Simulation summary

With HSE06, we obtain for Cs₂AgMgF₆ (cesium silver magnesium fluoride) (P4/mmm) a magnitude of the largest Ag magnetic moment within atomic spheres of 0.56 μB.
With HSE06, we obtain for NiTi₄(PO₄)₆ (R-3) a magnitude of the largest Ni magnetic moment within atomic spheres of 1.77 μB.
With HSE06, we obtain for cubic perovskite rubidium manganese fluoride a magnitude of the largest Mn magnetic moment within atomic spheres of 4.27 μB.
Calculations on CaAgCrCl₆ (calcium silver chromium chloride) (P-31c) with HSE06 yield a magnitude of the largest Cr magnetic moment within atomic spheres of 2.79 μB.
Calculations on Tl2Cu3CrF12 (C2/m) with HSE06 yield a magnitude of the largest Cr magnetic moment within atomic spheres of 2.39 μB, a magnitude of the largest Cu magnetic moment within atomic spheres of 1.08 μB and a magnitude of the largest F magnetic moment within atomic spheres of 0.14 μB.
Calculations on Sr₂Y₂Cu₂O₇ (strontium yttrium copper oxide) (Ima2) with HSE06 yield a magnitude of the largest Cu magnetic moment within atomic spheres of 0.68 μB.
Calculations on fergusonite cerium niobate with HSE06 yield a magnitude of the largest Ce magnetic moment within atomic spheres of 0.95 μB.
With HSE06, we obtain for Sr₂NiRhO₆ (strontium nickel rhodium oxide) (I4/m) a magnitude of the largest Ni magnetic moment within atomic spheres of 1.68 μB, a magnitude of the largest Rh magnetic moment within atomic spheres of 1.33 μB and a magnitude of the largest O magnetic moment within atomic spheres of 0.22 μB.
With HSE06, we obtain for CoSnF6 (R-3) a magnitude of the largest Co magnetic moment within atomic spheres of 2.67 μB.
Calculations on Cs₂MnBr₅ (cesium manganese bromide) (P4/mmm) with HSE06 yield a magnitude of the largest Mn magnetic moment within atomic spheres of 3.97 μB.
With HSE06, we obtain for Y₆Al₃S₁₄ (yttrium aluminum sulfide) (P3) a magnitude of the largest S magnetic moment within atomic spheres of 0.18 μB.
With HSE06, we obtain for C₁₁H₉Br₃Cu₂N₂O₂ (P-1) a magnitude of the largest Cu magnetic moment within atomic spheres of 0.67 μB, a magnitude of the largest O magnetic moment within atomic spheres of 0.12 μB and a magnitude of the largest Br magnetic moment within atomic spheres of 0.12 μB.